- orthorhombic AuCuZn₂ (Pmmn, no. 59), (001) in-plane biaxial strain of -2.4%: PET-OMat-S (machine-learned potential) lowest q = 0 optical phonon frequency ν_opt (minus sign if imaginary) 43.67 cm⁻¹
- monoclinic YSc₂GaN₄ (Cm, no. 8): GGA-PBEsol lowest q = 0 optical phonon frequency ν_opt (minus sign if imaginary) 111.1 cm⁻¹, mean electronic dielectric constant ε_∞ 9.944, directionally averaged long-wavelength refractive index 3.153